Crystal  Symmetry  Theory  Theoretical band gap [eV]
HfTaN (hafnium tantalum nitride)  Cmmm, orthorhombic  r2SCAN-L  0.00
K4NiP2S8  P-1, triclinic  DFT-HSE06  3.07
ZnHg4Se5 (zinc mercury selenide)  I-4, tetragonal  DFT-HSE06  0.24
ZrNb2N3 (zirconium niobium nitride)  P-6m2, hexagonal  DFT-PBEsol  0.00